Calculated properties

Co₂PtNi (space group I4/mmm, No. 139) | r2SCAN | DOS within ~0.2 eV of EF: 0.711 states/eV per atom | mean magnitude of the group velocity on the Fermi surface: 4.415 10⁵ m/s | degree of spin polarisation around EF: -61.19 % | maximum site-projected spin moment: 2.071 μ_B
NiRhF₆(101̄0) surface (space group R3̄, No. 148), 4.3 Å film | HSE12s (remark: doubtful: this k-mesh is coarse for a metal) | ionization potential (IP): 8.59 eV
rhombohedral barium bismuthate (space group R3̄, No. 148), Mn on the Bi site (site 2 of 2), 1 in 6 | PBEsol | substitution energy E_sub: -1.56 eV
SrCo₂Ga₂(100) surface (space group P4/nmm, No. 129), 4.2 Å film | HSE06 (remark: doubtful) | E_vac − EF: 2.56 eV
SrAs (space group P6̄m2, No. 187), Pb on the As site, 4.17% Pb | HSE06 | calculated maximum gap around the Fermi energy: 0.241 eV | calculated occupied-unoccupied gap: 0.000 eV
ordered BiSbSe₁.₅Te₁.₅ (space group C2/m, No. 12), neutral Sb monovacancy, 30-atom cell | rMS-RPBEl (remark: doubtful: the moment doesn't fit the electron count, so bands are partly filled on this k-mesh) | calculated maximum gap around the Fermi energy: 0.275 eV | calculated occupied-unoccupied gap: 0.000 eV
Fe2CoAl (space group F-43m), (110) surface, 4.0 Å film | PBEsol | DOS within ~0.2 eV of EF: 0.986 states/eV per atom | degree of spin polarisation around EF: -41.52 % | maximum site-projected spin moment: 2.401 μ_B
LaPtPdIn (space group P6̄m2, No. 187) | PET-MAD-S 1.6 (machine-learned potential) | min. optical phonon freq. at Γ (imag. as negative): 48.08 cm-1
Y₂ScAu(010) surface (space group Imm2, No. 44), 5.1 Å film | MS-B86bl | E_vac − EF: 3.13 eV
beta-cristobalite silica (space group I4̄2d, No. 122), Be on the Si site, 1 in 16 | HSE06 | calculated maximum gap around the Fermi energy: 5.091 eV | calculated occupied-unoccupied gap: 2.069 eV | total magnetization of the cell: 2 μ_B | maximum site-projected spin moment: 0.396 μ_B; vs experiment: undoped SiO2 (amorphous, fused silica): band gap 9.0 eV (298 K)
BaPd₃Ga₂ (space group P6/mmm, No. 191), Au on the Pd site, 1 in 18 | r²SCAN+SOC (remark: doubtful: it includes the strain energy of another functional's geometry) | substitution energy E_sub: 0.65 eV
CaMgIn (space group P4/nmm), (100) surface, 13.3 Å film | HSE06 (remark: doubtful: it includes the strain energy of another functional's geometry) | surface energy γ: 0.75 J/m²
CaCuZnAl(112̄0) surface (space group R3m, No. 160), 8.5 Å film | PBEsol | DOS within ~0.2 eV of EF: 0.506 states/eV per atom
PtPdZn₄ (space group C2/m, No. 12) | N12 | DOS within ~0.2 eV of EF: 0.288 states/eV per atom
Pb₇Se₄Te₃ (space group Immm, No. 71), neutral Te self-interstitial, 28-atom cell | r2SCAN (remark: doubtful: the cell, or its vacuum, may be too small for this result) | largest displacement magnitude among host-lattice atoms: 0.725 Å
Y₂GeAs (space group Cmcm, No. 63) | PET-MAD-S 1.6 (machine-learned potential) | average volume per atom: 24.1 Å³/atom